Calculated properties

[r2SCAN+rVV10] polar Pca2_1 HfO2(001) slab between the (110) faces of two tungsten electrodes shorted together, 8 cation planes thick, bcc W strained to fit the film, abrupt single-domain model, polarization counted from cubic fluorite, with 1/2 O removed and 1/2 N added for each outermost cation at its top interface, polarized away from the top interface, at the interface that the polarization points away from (remark: not checked against measurements): areal density of contacts from the film's Hf to the electrode's W = 29.3 per nm², shortest length of contacts from the film's Hf to the electrode's W = 2.86 Å, mean length of contacts from the film's Hf to the electrode's W = 3.50 Å
[harmonic transition-state theory on rev-vdW-DF2] reaction Si2H6* → 2 SiH3* on Si-terminated IrSi(011) (axes b < a < c) precovered with 5.1 F per nm², slab area 1.57 × 10⁻¹⁴ cm² per cell (remark: this method missed its lab check on clean surfaces' barriers; an adsorbed state may be short-lived; it may split as it lands; only an estimate, as no saddle converged; further bonds break past the saddle): log10 of the forward rate constant in s⁻¹ (200 °C) = 5.9, log10 of the forward rate constant in s⁻¹ (300 °C) = 7.1, log10 of the forward rate constant in s⁻¹ (400 °C) = 8.0